compound & space group & theory & hole conductivity effective mass (directional harmonic mean) [m0] \\
\hline
AlNaAsH & P63mc & DFT-LDA & 0.661 \\